Computed values

compound, system, functional, remark, "isotropic part of the 51V hyperfine tensor at the atom with the largest spin, charge state -2 [MHz]"
V on Si's site with added H near the interface of nitrided SiO2 on the polar faces of 4H-SiC, "nitrided SiO2/4H-SiC interface 1 (Si face, (0001)), 3.1 Å into the 4H-SiC", HSE06, one site in one model; this method missed its lab check, -124.7